According to PET-OMat-S (machine-learned potential), tin rhenium sulfide (SnReS$_4$) [Pmma] (remark: doubtful: the cells may differ in a second way, such as a distortion that only some of them made, so their differences needn't come from the stated change) has a ΔE$_f$ of -0.2 eV/atom.